First-principles data

compound, system, theory, remark, binding energy (positive if bound) relative to 4 separate atoms of interstitial H 5.5 Å into the Si (Fermi level at mid-gap of Si) [eV]
a Si vacancy with added 4 H near the interface of Si4O5N2 on Si(001), 3.4 Å into the Si from interface 1, HSE06 hybrid DFT, one site in one model; a nearby site is lower; a lower state of another sort isn't counted; a broken-symmetry spin state; not checked against measurements, 8.66